PBEsol predicts that trigonal Al₃ScB₂N₆ (P3m1) (10 GPa) has a hole mass (harmonic mean over directions) of 0.890 m_e.
AK13 gives C2H6N10S2 (P-1) a hole mass (harmonic mean over directions) of 2.048 m_e.
r2SCAN gives HfTiO4 (P-4m2) (on the lattice of HfSnO4) (remark: doubtful) a hole mass (harmonic mean over directions) of 1.524 m_e.
PBEsol gives orthorhombic HgPbSe₂ (Pmc2₁) a hole mass (harmonic mean over directions) of 0.528 m_e and a median energy of the optical transitions of 3.287 eV.
PBEsol+D3(BJ) predicts that tetragonal germanium(IV) sulfide (GeS₂) (I4̄2d) (ε_biax = +2% in the (100) plane, all other strains zero) has a hole mass (harmonic mean over directions) of 0.516 m_e, an energy relative to the unstrained cell of 4.326 meV/atom and a mean in-plane stress, positive in tension of 1.529 GPa.
r2SCAN+rVV10 gives PtSi2O4 (P21/c) (-3% uniaxial strain along [100], other dimensions held) (remark: doubtful) a hole mass (harmonic mean over directions) of 0.698 m_e.
r2SCAN predicts that Y2GaAlN4 (C2/m) (+0.5% uniaxial strain along [010]) has a hole mass (harmonic mean over directions) of 0.564 m_e, an energy relative to the unstrained cell of 0.179 meV/atom and a uniaxial stress, positive in tension of 0.641 GPa.
r2SCAN gives tetragonal Ba₂OTe (P4/nmm) (under biaxial strain of -2% in the (001) plane) a hole mass (harmonic mean over directions) of 0.508 m_e, a median energy of the optical transitions of 5.963 eV, an energy relative to the unstrained cell of 9.360 meV/atom and a mean in-plane stress, positive in tension of -2.274 GPa.
r2SCAN predicts that rhombohedral ZnSnPb₅Te₇ (R3m) has a hole mass (harmonic mean over directions) of 0.983 m_e.
mBJ gives orthorhombic BiCa₂CsO₅ (Immm) (remark: doubtful) a hole mass (harmonic mean over directions) of 2.304 m_e.
TASK gives cubic methane (CH₄) (I4̄3m) (remark: doubtful) a hole mass (harmonic mean over directions) of 2.439 m_e.
SCAN+rVV10 gives triclinic C₇H₉NO₂S (P1) (2 GPa) (remark: doubtful) a hole mass (harmonic mean over directions) of 2.474 m_e.